Calculated properties

compound, case, theory, remark, harmonic free energy of adsorption at 10 Pa (200 °C) [eV], harmonic free energy of adsorption at 10 Pa (300 °C) [eV], harmonic free energy of adsorption at 10 Pa (400 °C) [eV]
H2 adsorbed on the Mo/N-terminated (001) surface of β-Mo2N, -, r2SCAN+rVV10//rev-vdW-DF2, the same calculation in rev-vdW-DF2 missed its lab check on binding energies, 0.34, 0.54, 0.75
O3(ads) on Pt(111), -, rev-vdW-DF2, this method missed its lab check on binding energies, -0.63, -0.38, -0.14
CH2CO(ads) on Ru(10-11), -, RPBE//rev-vdW-DF2, the same calculation in rev-vdW-DF2 missed its lab check on binding energies, -0.10, 0.18, 0.46
Al(CH3)ClI on Al-terminated Al3Ta(110), -, rev-vdW-DF2, this method missed its lab check on binding energies, -0.73, -0.45, -0.18
adsorbed CH3CH(CH3)NH2 on Al-terminated θ-CuAl2(001), -, optB88-vdW//rev-vdW-DF2, the same calculation in rev-vdW-DF2 missed its lab check on binding energies, 0.08, 0.33, 0.58
cyclo[C(CH2)CHCHCHCH](ads) on Rh(111), -, r2SCAN+rVV10//rev-vdW-DF2, the same calculation in rev-vdW-DF2 missed its lab check on binding energies; the slab's lower magnetic state isn't used, -2.78, -2.49, -2.20
NHNH adsorbed on Mo(111), -, r2SCAN+rVV10//rev-vdW-DF2, the same calculation in rev-vdW-DF2 missed its lab check on binding energies, -2.01, -1.76, -1.50
RuCl3 adsorbed on Ru/Si-terminated CsCl-type RuSi(110), -, rev-vdW-DF2, this method missed its lab check on binding energies, -2.83, -2.52, -2.21
CH3 adsorbed on Si-terminated MnP-type RhSi(011) (axes b < a < c), -, rev-vdW-DF2, this method missed its lab check on binding energies, -1.42, -1.19, -0.96
HCN adsorbed on C49 TiSi2(021) with Si termination (a < c < b setting), -, r2SCAN+rVV10//rev-vdW-DF2, the same calculation in rev-vdW-DF2 missed its lab check on binding energies, -0.74, -0.48, -0.22
HCHO adsorbed on Ir(211), -, RPBE//rev-vdW-DF2, the same calculation in rev-vdW-DF2 missed its lab check on binding energies, 0.08, 0.34, 0.59
atomic Cl adsorbed on Si-terminated ZrSi2(021) (axes c < a < b), -, RPBE//rev-vdW-DF2, the same calculation in rev-vdW-DF2 missed its lab check on binding energies, -2.42, -2.22, -2.01
MoOI3* on the Si-terminated hexagonal MoSi2(10-11) surface, -, r2SCAN+rVV10//rev-vdW-DF2, the same calculation in rev-vdW-DF2 missed its lab check on binding energies; the surface itself rearranges, -2.31, -1.99, -1.68
Hacac adsorbed on Sc/Si-terminated ScSi(010) (axes c < a < b), Hacac: acetylacetone (enol), optB88-vdW//rev-vdW-DF2, the same calculation in rev-vdW-DF2 missed its lab check on binding energies; the program warned about an electronic state, -1.52, -1.22, -0.92
Mo(PF3)6 on Si-terminated Mo3Si(110), -, r2SCAN+rVV10//rev-vdW-DF2, the same calculation in rev-vdW-DF2 missed its lab check on binding energies, 0.81, 1.10, 1.38
SiHCl3 adsorbed on Si-terminated TaSi2(10-12), -, rev-vdW-DF2, "this method missed its lab check on binding energies; some starts fell apart, so it may be short-lived", 0.79, 1.02, 1.25
Ni(EtCp)2 adsorbed on Si-terminated NiSi2(111), -, r2SCAN+rVV10//rev-vdW-DF2, the same calculation in rev-vdW-DF2 missed its lab check on binding energies, 0.16, 0.49, 0.81
adsorbed C2H2 on Al/Rh-terminated RhAl(110), -, optB88-vdW//rev-vdW-DF2, the same calculation in rev-vdW-DF2 missed its lab check on binding energies, -0.99, -0.73, -0.47
O2 adsorbed on Si-terminated Mo5Si3(110), -, optB88-vdW//rev-vdW-DF2, "the same calculation in rev-vdW-DF2 missed its lab check on binding energies; some starts fell apart, so it may be short-lived", -1.65, -1.41, -1.16
AlH2(Me-amd) on Al3Sc(111) terminated by both Al and Sc, "Me-amd: N,N'-dimethylacetamidinate", rev-vdW-DF2, "this method missed its lab check on binding energies; some starts fell apart, so it may be short-lived", 0.15, 0.50, 0.84
"CH3C(CH2)CH3(ads) on Si-terminated WSi2(112), tetragonal phase", -, rev-vdW-DF2, this method missed its lab check on binding energies, 0.11, 0.39, 0.67
adsorbed CH2NH on the silicon-terminated (210) surface of TiSi (indexed with b < c < a), -, optB88-vdW//rev-vdW-DF2, the same calculation in rev-vdW-DF2 missed its lab check on binding energies, -0.26, 0.02, 0.29
AlH3 adsorbed on Al/Ni-terminated NiAl(110), -, optB88-vdW//rev-vdW-DF2, the same calculation in rev-vdW-DF2 missed its lab check on binding energies, -0.78, -0.53, -0.29
WOCl2(ads) on W(110), -, optB88-vdW//rev-vdW-DF2, "the same calculation in rev-vdW-DF2 missed its lab check on binding energies; some starts fell apart, so it may be short-lived", -3.64, -3.34, -3.05